Calculated properties

1. Zr2Zn3Ga in Pmm2: DFT (PBEsol) bulk modulus 121 GPa
2. HfGe in Fm-3m: DFT (PBEsol) electron-phonon coupling constant λ 0.246, electrons' mean free path at 300 K 10.35 nm
3. LiAg2SbS4 in I-4, +1% uniaxial strain along [110], other dimensions held: HSE06 hybrid DFT calculated band gap 1.97 eV
4. IrPtAl4 in C2/m: DFT (PBEsol) (remark: without LO-TO splitting) highest zone-center phonon 431 cm-1
5. K2FeGeTe4 in I-42m: r2SCAN meta-GGA formation energy -0.59 eV/atom
6. MgGd3O in Pm-3m: DFT (PBEsol) (remark: not the ground state) elastic constant C44 43.33 GPa, largest spin moment on one atom 6.959 μB, Poisson's ratio (Hill average) 0.244, longitudinal speed of sound in a polycrystal 4.037 km/s, transverse speed of sound in a polycrystal 2.347 km/s, elastic Debye temperature 275.0 K
7. AuMgCu2 in P4/mmm, on the lattice of AuAgCu2: r2SCAN meta-GGA resistivity times mean free path, ρλ (in the basal plane) 7.959 10⁻¹⁶ Ω m², resistivity times mean free path, ρλ (along c) 8.011 10⁻¹⁶ Ω m²
8. BaAl2O4 in P6_322: RPA@r²SCAN formation energy -3.39 eV/atom [experimental value: BaAl2O4 (P63): formation enthalpy = -2327.6 kJ/mol (298 K)]
9. GeSn2S5Se in P3m1: MACE-MPA-0+D3(BJ) (machine-learned potential) volume 22.0 Å³/atom
10. RhPd3 in I4/mmm: HSE06 hybrid DFT calculated band gap 0.00 eV
11. Si2CGe in Fmm2: MACE-MPA-0 (machine-learned potential) volume 16.2 Å³/atom
12. BaCaAs2 in P-6m2, +1% uniaxial strain along [1-100]: HSEsol+SOC calculated band gap 0.42 eV
13. Al2S3 in Pbcn, on the lattice of Ga2S3: evGW0@r²SCAN calculated smallest direct gap 4.026 eV [experimental value: unstrained Al2S3 (P61): band gap = 4.1 eV]
14. Mg2BN2Br in C2/c, at 2 GPa: DFT (PBEsol) calculated band gap 3.35 eV
15. FePb2 in P4_2/mnm: MACE-MPA-0 (machine-learned potential) (remark: not the ground state) bulk modulus 56 GPa
16. Lu3Al in Pm-3m: mBEEF volume 24.0 Å³/atom